{"compound": "Ru segregated at the Σ9 (114)[1-10] symmetric tilt grain boundary in fcc Ir", "system": "substituting on the most open Ir site, one solute atom per 1.25 nm²", "method": "r²SCAN", "remark": "this method missed its lab check", "segregation energy from a substitutional site in bulk Ir (negative if bound) [eV]": 0.06}
{"compound": "aluminum at the coincidence-lattice interface of iridium (111) with the nitrogen-terminated (0001) face of WC-type TaN", "system": "one solute atom per 1.02 nm², matched at 16:13 surface cells, rotated by 13.9°, TaN strained by 2.7% and 2.7%", "method": "GGA-PBEsol", "remark": "not checked against measurements; an idealized interface, with no sites tried inside the TaN", "segregation energy from a substitutional site in bulk Ir (negative if bound) (most stable site) [eV]": -0.92}